{"formula": "K3Mg2Mn4Zn6P9", "sg": "Cm", "xc": "r2SCAN", "twist of the spin spiral [° per nm]": 324, "period of the spin spiral [Å]": 11, "angle from collinear of the spiral's nearest spins that turn [°]": 65}